First-principles data

DFT-PBEsol run on ZnBeO2 (I-42d), +1% biaxial strain in the (100) plane finished: strain energy per atom = 0.970 meV/atom, ⟨σ_∥⟩ (tension positive) = 2.148 GPa
vdW-DF2 run on GaIn2P3 (I-4m2), -2.25% biaxial strain in the (001) plane finished: strain energy per atom = 7.152 meV/atom, ⟨σ_∥⟩ (tension positive) = -1.973 GPa
DFT-HSE06 run on Mn2CaP2 (P-3m1), +0.75% uniaxial strain along [0001] (remark: doubtful) finished: strain energy per atom = 0.313 meV/atom, tension-positive uniaxial stress = 0.705 GPa
PET-OMAD-S+D3(BJ) (machine-learned potential) run on 3R-In2ZnS4, +1.5% biaxial strain in the (0001) plane, other dimensions held finished: strain energy per atom = 4.425 meV/atom, ⟨σ_∥⟩ (tension positive) = 2.117 GPa
DFT-PBEsol run on Ta2NaKO6 (Fm-3m), -4.5% biaxial strain in the (001) plane finished: strain energy per atom = 96.97 meV/atom, ⟨σ_∥⟩ (tension positive) = -30.36 GPa
DFT-PBEsol run on GaAuZr (F-43m), +0.75% uniaxial strain along [001] finished: strain energy per atom = 0.334 meV/atom, tension-positive uniaxial stress = 0.752 GPa
DFT-r2SCAN run on Zn4BeS5 (I-4m2), +2.4% biaxial strain in the (001) plane finished: strain energy per atom = 6.748 meV/atom, ⟨σ_∥⟩ (tension positive) = 2.379 GPa
BEEF-vdW run on Al3GaN4 (R3m), +2% biaxial strain in the (0001) plane, other dimensions held finished: strain energy per atom = 12.55 meV/atom, ⟨σ_∥⟩ (tension positive) = 8.913 GPa
rVV10 run on Al2In3P5 (I-4m2), +2% biaxial strain in the (001) plane, other dimensions held finished: strain energy per atom = 8.646 meV/atom, ⟨σ_∥⟩ (tension positive) = 2.756 GPa
r²SCAN+D3(BJ) run on WSSe (R3m), +0.5% biaxial strain in the (0001) plane finished: strain energy per atom = 0.759 meV/atom, ⟨σ_∥⟩ (tension positive) = 1.339 GPa
rev-vdW-DF2 run on 2H-WS2 (P63/mmc), +1.2% shear strain between [0001] and [11-20] finished: strain energy per atom = 0.138 meV/atom, σ_shear = 0.204 GPa
PET-OMAD-S (machine-learned potential) run on CrVNb4C2N4 (Cm), +1.5% biaxial strain in the (100) plane finished: strain energy per atom = 9.403 meV/atom, ⟨σ_∥⟩ (tension positive) = 9.729 GPa